Calculated properties

- Sb2O3 (Fd-3m): r²SCAN+D4 electron effective mass m* 0.56 m0
- ordered AlP₀.₅As₀.₅ (#160), biaxial ε∥ = -2%, (0001) plane: LDA electron effective mass m* 0.32 m0
- ordered Ga₀.₇₅Al₀.₂₅N (#12), constrained to the Sc₃AlN₄ lattice: PBEsol (remark: doubtful: the gap is so narrow that the bands may be inverted) electron effective mass m* 0.23 m0
- GaAlB2N4 (Cm): WC (remark: doubtful) electron effective mass m* 0.72 m0